DFT results

Task: estimate the r2SCAN+U result for monoclinic CrCdF₅ (C2/c).
Answer: electron effective mass mn* (density of states) 2.0 mₑ, conduction-band effective DOS at room temperature 6.9e+19 cm⁻³, energy distance to the next-lowest conduction band with the same spin orientation 0.72 eV, hole density-of-states effective mass 25 mₑ, 300 K effective density of valence-band states NV 3.2e+21 cm⁻³ and energy separation to the next valence band of the same spin 0.10 eV

Task: estimate the r2SCAN meta-GGA result for monoclinic Ti₄Bi₂O₁₁ (C2/c).
Answer: electron effective mass mn* (density of states) 2.3 mₑ, conduction-band effective DOS at room temperature 9e+19 cm⁻³, energy separation between the two lowest conduction bands 0.00 eV, hole effective mass 2.0 mₑ, hole density-of-states effective mass 4.6 mₑ and 300 K effective density of valence-band states NV 2.5e+20 cm⁻³

Task: estimate the r2SCAN+rVV10 result for triclinic CdRbGeAs₂ (P1̄).
Answer: electron effective mass mn* (density of states) 0.60 mₑ, conduction-band effective DOS at room temperature 1.2e+19 cm⁻³, energy separation between the two lowest conduction bands 0.39 eV, hole effective mass 0.92 mₑ, hole density-of-states effective mass 1.9 mₑ and 300 K effective density of valence-band states NV 6.5e+19 cm⁻³

Task: estimate the r2SCAN meta-GGA result for triclinic Ag₃SbF₁₂ (P1̄).
Answer: electron effective mass mn* (density of states) 1.5 mₑ, conduction-band effective DOS at room temperature 4.8e+19 cm⁻³, energy distance to the next-lowest conduction band with the same spin orientation 0.81 eV, opposite-spin CB edge relative to the overall CB minimum 0.12 eV, hole effective mass 3.6 mₑ and hole density-of-states effective mass 4.2 mₑ

Q: What does r2SCAN meta-GGA give for olivine-type GaYCaO₄ (Pnma)?
A: The electron effective mass mn* (density of states) is 0.45 mₑ, the conduction-band effective DOS at room temperature is 7.7e+18 cm⁻³, the energy separation between the two lowest conduction bands is 1.03 eV, the hole effective mass is 3.0 mₑ, the hole density-of-states effective mass is 7.4 mₑ and the 300 K effective density of valence-band states NV is 5.1e+20 cm⁻³.

Q: What does r2SCAN meta-GGA give for rhombohedral Pb₃TeO₆ (R3̄)?
A: The electron effective mass mn* (density of states) is 1.7 mₑ, the conduction-band effective DOS at room temperature is 5.3e+19 cm⁻³, the energy separation between the two lowest conduction bands is 0.45 eV, the hole effective mass is 1.8 mₑ, the hole density-of-states effective mass is 5.6 mₑ and the 300 K effective density of valence-band states NV is 3.3e+20 cm⁻³.

Q: What does r2SCAN meta-GGA give for orthorhombic NbInB₂O₆ (Pmn2₁)?
A: The electron effective mass mn* (density of states) is 0.92 mₑ, the conduction-band effective DOS at room temperature is 2.2e+19 cm⁻³, the energy separation between the two lowest conduction bands is 0.18 eV, the hole effective mass is 2.0 mₑ, the hole density-of-states effective mass is 2.1 mₑ and the 300 K effective density of valence-band states NV is 7.7e+19 cm⁻³.

Q: What does r2SCAN+rVV10 give for hexagonal Ba₃Na₃As₂P (P6̄2m)?
A: The electron effective mass mn* (density of states) is 0.39 mₑ, the conduction-band effective DOS at room temperature is 6.1e+18 cm⁻³, the energy separation between the two lowest conduction bands is 0.34 eV, the hole effective mass is 0.40 mₑ, the hole density-of-states effective mass is 0.51 mₑ and the 300 K effective density of valence-band states NV is 9.3e+18 cm⁻³.

Q: What does r2SCAN meta-GGA give for orthorhombic InZn₂PN₄ (Pmn2₁)?
A: The electron effective mass mn* (density of states) is 0.27 mₑ, the conduction-band effective DOS at room temperature is 3.5e+18 cm⁻³, the energy separation between the two lowest conduction bands is 1.74 eV, the hole effective mass is 1.2 mₑ, the hole density-of-states effective mass is 2.1 mₑ and the 300 K effective density of valence-band states NV is 7.6e+19 cm⁻³.

Q: What does r2SCAN meta-GGA give for orthorhombic Cu₂GeTeS₂ (Imm2)?
A: The electron effective mass mn* (density of states) is 0.48 mₑ, the conduction-band effective DOS at room temperature is 8.4e+18 cm⁻³, the energy separation between the two lowest conduction bands is 1.30 eV, the hole effective mass is 0.42 mₑ, the hole density-of-states effective mass is 0.73 mₑ and the 300 K effective density of valence-band states NV is 1.6e+19 cm⁻³.

Q: What does r2SCAN+rVV10 give for orthorhombic MnRb₂S₂ (Ibam)?
A: The electron effective mass mn* (density of states) is 0.41 mₑ, the conduction-band effective DOS at room temperature is 6.5e+18 cm⁻³, the energy distance to the next-lowest conduction band with the same spin orientation is 0.43 eV, the hole effective mass is 7.3 mₑ, the hole density-of-states effective mass is 9.9 mₑ and the 300 K effective density of valence-band states NV is 7.8e+20 cm⁻³.

Q: What does r2SCAN+rVV10 give for trigonal CaBr₂·6H₂O (P321)?
A: The electron effective mass mn* (density of states) is 0.42 mₑ, the conduction-band effective DOS at room temperature is 6.8e+18 cm⁻³, the energy separation between the two lowest conduction bands is 2.03 eV, the hole effective mass is 1.6 mₑ, the hole density-of-states effective mass is 5.8 mₑ and the 300 K effective density of valence-band states NV is 3.5e+20 cm⁻³.

Task: estimate the r2SCAN meta-GGA result for trigonal MgSr₃Ge₂O₈ (P3̄m1).
Answer: electron effective mass mn* (density of states) 0.40 mₑ, conduction-band effective DOS at room temperature 6.4e+18 cm⁻³, energy separation between the two lowest conduction bands 1.88 eV, hole effective mass 2.2 mₑ, hole density-of-states effective mass 3.9 mₑ and 300 K effective density of valence-band states NV 1.9e+20 cm⁻³

Task: estimate the r2SCAN meta-GGA result for hexagonal La₂OSeF₂ (P6₃/m).
Answer: electron effective mass mn* (density of states) 1.1 mₑ, conduction-band effective DOS at room temperature 2.9e+19 cm⁻³, energy separation between the two lowest conduction bands 0.11 eV, hole effective mass 2.1 mₑ, hole density-of-states effective mass 2.4 mₑ and 300 K effective density of valence-band states NV 9.6e+19 cm⁻³

Task: estimate the r2SCAN meta-GGA result for hexagonal ScGdO₃ (P6₃/mmc).
Answer: electron effective mass mn* (density of states) 4.2 mₑ, conduction-band effective DOS at room temperature 2.1e+20 cm⁻³, energy distance to the next-lowest conduction band with the same spin orientation 0.00 eV, hole effective mass 2.1 mₑ, hole density-of-states effective mass 3.4 mₑ and 300 K effective density of valence-band states NV 1.6e+20 cm⁻³

Q: What does r2SCAN meta-GGA give for orthorhombic BiCaTlO₄ (Imma)?
A: The electron effective mass mn* (density of states) is 0.90 mₑ, the conduction-band effective DOS at room temperature is 2.2e+19 cm⁻³, the energy separation between the two lowest conduction bands is 1.15 eV, the hole effective mass is 3.2 mₑ, the hole density-of-states effective mass is 4.5 mₑ and the 300 K effective density of valence-band states NV is 2.4e+20 cm⁻³.